| Compound | System | Functional | Remark | Result |
|---|---|---|---|---|
| gas-phase DEA reaction RuOBr4 + e⁻ → RuOBr3⁻ + Br | - | CCSD(T)//ωB97X-D3(BJ) | not checked against measurements; some of this molecule's thresholds have a large triples correction | thermochemical threshold energy at 0 K -2.66 eV |
| the gas-phase reaction WOF4(CO) → WOF4 + CO | - | PBE0-D3(BJ) | - | W-C distance to the leaving ligand in the reactant 2.705 Å; total Wiberg-Mayer bond order to the leaving ligand 0.15; relaxed force constant of the bond that breaks 27 N/m; Bader charge on the leaving ligand in the reactant 0.06 e; electronic dissociation energy to unrelaxed fragments 39 kJ/mol |
| Σ3 [1-10] asymmetric tilt grain boundary joining the (77-5) and (-1 -1 11) planes in rocksalt MgO | - | DFT-r2SCAN | from thin grains and few k-points, so it can be tenths of an eV off; the two grains' band edges are offset, which narrows the gap; a lower structure may exist | highest occupied level relative to the bulk valence band maximum 0.41 eV; lowest empty level relative to the bulk conduction band minimum -1.44 eV |
| aqueous cleavage of the Si-O bond of Si(CH3)3-OSiH3 (a cluster model of a low-k organosilicate) by water (helped by H2PO4⁻) | adduct-free direct pathway, 1 M etchant, 3 added explicit waters | PBE0-D3(BJ)/SMD//B3LYP-D4 | this method missed its lab check | Gibbs energy barrier at 25 °C (largest rise from the reactants or any minimum reached first) 131.1 kJ/mol; log10 of the Eyring rate per bond in s⁻¹ (25 °C, 1 mol/L of etchant) -10.2 |
| amorphous InGaZnO4 | one H2O molecule | r2SCAN+rVV10 | not checked against measurements; a learned potential made the glass; for the intact gas, which may also react with the glass | solution energy at the lowest site (from the free gas, negative if bound, median over 5 cells) -0.83 eV; solution energy at the lowest site with zero-point energy (from the free gas, negative if bound, median over 5 cells) -0.73 eV |
| Fe-for-W substitution in a freestanding 2H-phase WS2 monolayer | - | r2SCAN+rVV10 with spin–orbit coupling | such values missed their lab check | transition level above valence band (-1/-2) 2.13 eV; transition level below conduction band (-1/-2) -0.42 eV; transition level relative to the vacuum level (-1/-2) -3.59 eV |
| wurtzite Al0.75Sc0.25N with Zr on 12.5% of the cation sites and compensating vacancies on 4.17% of the cation sites | stress-free, one quasi-random Al28Sc12Zr6N48 cell, lowest unconstrained path found for polarization reversal in 48 formula units | r2SCAN+rVV10 | not checked against measurements | switching barrier 39.7 meV per formula unit |
| clean TiN(100) surface | MoO2Cl2 adsorbed on a full inhibitor layer of butanal (bound by butanal → C4H7O* + ½ H2; 5.6 per nm²), less one molecule per cell,, 1.78 nm² surface unit cell | transition-state theory on optB88-vdW//r2SCAN+rVV10 | not checked against measurements; with estimated vibrations | Arrhenius activation energy of molecular desorption (400 °C) 1.79 eV; log10 of the rate constant of molecular desorption in s⁻¹ (250 °C) 1.9; log10 of the rate constant of molecular desorption in s⁻¹ (400 °C) 5.7; log10 of the rate constant of molecular desorption in s⁻¹ (550 °C) 8.2 |